compound & symmetry & case & theory & remark & result \\
\hline
PtAl$_2$ & Fm$\bar{3}$m, No. 225 & Li impurity, rich limits set by the pure elements or spontaneous vacancies, ignoring other compounds & optB86b-vdW on r2SCAN geometries & the same calculation in r2SCAN missed its lab check & Q (V_Al mechanism, equilibrium, Pt-rich, from the most stable site) 1.90 eV; Q (V_Al mechanism, equilibrium, Al-rich, from the most stable site) 3.27 eV \\
Ru2Al3 & I4/mmm & dissolved V, rich limits set by the pure elements or spontaneous vacancies, ignoring other compounds & PBEsol on r2SCAN geometries & the same calculation in r2SCAN missed its lab check & Q (V_Al mechanism, equilibrium, Ru-rich, from the most stable site) 2.92 eV; Q (V_Al mechanism, equilibrium, Al-rich, from the most stable site) 4.74 eV \\
CuAl$_2$ & I4/mcm, No. 140 & Sc impurity, rich limits set by the pure elements or spontaneous vacancies, ignoring other compounds & RPBE on r2SCAN geometries & the same calculation in r2SCAN missed its lab check; this route is in doubt & Q (V_Al mechanism, equilibrium, Cu-rich, from the most stable site) 1.61 eV; Q (V_Al mechanism, equilibrium, Al-rich, from the most stable site) 1.83 eV \\